crystal & space group & system & functional & remark & result \\
\hline
Al₅Co₄Ni(110) slab & No. 123 & film thickness 8.0 Å & SevenNet-0 (machine-learned potential) & - & surface energy 1.82 J/m² \\
HfRu₄Zr₅(110) slab & No. 123 & film thickness 9.1 Å & PBEsol & - & theoretical band gap 0.00 eV \\
GePd₃ & No. 140 & - & r2SCAN & - & lattice constant a 5.441 Å; lattice constant c 8.042 Å \\
AuSbS2 & P-1 & neutral S vacancy (2-fold site), 32-atom cell & PBEsol & - & theoretical widest gap near the Fermi level 0.745 eV; theoretical gap between filled and empty levels 0.745 eV \\
magnesium dioxide (MgO₂) & No. 205 & P substitutional on Mg, 1-in-8 replacement & r2SCAN & - & lattice constant a 4.798 Å; mean distance from the doped site to its 6 nearest neighbours 1.719 Å; change in volume per atom -1.723 % \\
S₃SbSc₄ & No. 194 & neutral antisite Sc on the Sb sublattice, 48-site supercell, all Δμ = 0 relative to the elemental phases & PBEsol & doubtful & defect formation energy 2.58 eV \\
AlCuPd₂ & No. 139 & - & HSE06 & doubtful: it includes the strain energy of another functional's geometry & energy of formation -0.79 eV per atom \\
GaSbSr(100) slab & No. 62 & film thickness 12.1 Å & HSE06 & - & density of states within about 0.2 eV of the Fermi level 0.291 states/eV per atom \\
CuMnTe2 & P-4m2 & neutral Mn-on-Te antisite, 32-atom cell & r2SCAN & - & mean outward shift of the defect site's first shell of neighbours -0.898 Å; largest shift of a host atom 1.282 Å \\
GeSi₃(001) slab & No. 59 & H-passivated thin film, t = 21.9 Å & r2SCAN & - & ionization potential 4.81 eV \\
Zr4SnSe5Te5 & P3m1 & As substituting for Te (site 5 of 5), 1 in 15 & rVV10 & - & substitution energy 1.08 eV \\
Ge₃Zr₅ & No. 193 & Si substitutional on Ge, 1-in-12 replacement & r2SCAN+D3(BJ)-ATM+SOC & doubtful: it includes the strain energy of another functional's geometry & substitution energy 0.01 eV \\